Computed values

rock-salt ZnO with 12.5% Al substitution and 6.25% compensating cation vacancies (both per cation site), unstressed, disorder represented by a single Zn39Al6O48 quasirandom cell / DFT (LDA) (remark: the same calculation in r2SCAN+rVV10 missed its lab check) / energy difference from the wurtzite phase, E − E_wurtzite 111.4 meV per formula unit
sphalerite-type ZnO with Li and Y occupying 8.33% and 8.33% of the cation sublattice, respectively, unstressed, disorder represented by a single Zn40Li4Y4O48 quasirandom cell / DFT-PBEsol (remark: not checked against measurements) / energy difference from the wurtzite phase, E − E_wurtzite 13.8 meV per formula unit
sphalerite-type AlN with Mg and Ge occupying 12.5% and 12.5% of the cation sublattice, respectively, unstressed, disorder represented by a single Al36Mg6Ge6N48 quasirandom cell / DFT-r2SCAN (remark: not checked against measurements) / energy difference from the wurtzite phase, E − E_wurtzite 12.2 meV per formula unit
B1-phase AlN with In occupying 4.17% and Lu occupying 4.17% of cation sites, unstressed, disorder represented by a single Al44In2Lu2N48 quasirandom cell / HSE06 on r2SCAN+rVV10 geometries (remark: the same calculation in r2SCAN+rVV10 missed its lab check) / energy difference from the wurtzite phase, E − E_wurtzite 350.0 meV per formula unit
sphalerite-type AlN with Mg and Ge occupying 4.17% and 4.17% of the cation sublattice, respectively, unstressed, disorder represented by a single Al44Mg2Ge2N48 quasirandom cell / DFT-PBEsol (remark: not checked against measurements) / energy difference from the wurtzite phase, E − E_wurtzite 52.1 meV per formula unit
layered hexagonal (held flat) AlN with Ga on 16.7% of the cation sites and Gd on 16.7% of the cation sites, stress-free, one quasi-random Al32Ga8Gd8N48 cell / DFT (LDA) (remark: not checked against measurements) / energy difference from the wurtzite phase, E − E_wurtzite 249.8 meV per formula unit
planar-constrained layered-hexagonal GaN:P (P on 2.08% of anion sites), fully relaxed Ga48PN47 supercell / DFT-r2SCAN (remark: not checked against measurements) / energy difference from the wurtzite phase, E − E_wurtzite 497.1 meV per formula unit
rock salt GaN with Li on 12.5% of the cation sites and Zr on 25% of the cation sites, stress-free, one quasi-random Ga30Zr12Li6N48 cell / DFT (LDA) (remark: the same calculation in r2SCAN+rVV10 missed its lab check) / energy difference from the wurtzite phase, E − E_wurtzite 246.1 meV per formula unit